DFT-r2SCAN predicts that Ti6TlB11 (P-6m2) has a density of 5.88 g/cm³, an energy above competing phases of 28 meV/atom, a cohesive energy of 6.46 eV/atom and a states at Fermi level of 0.22 per eV per atom.
r²SCAN+rVV10 predicts that Mg3Al6Mo4Se6S14 (P3, #143) has a density of 3.69 g/cm³, an energy above competing phases of 85 meV/atom and a cohesive energy of 4.48 eV/atom.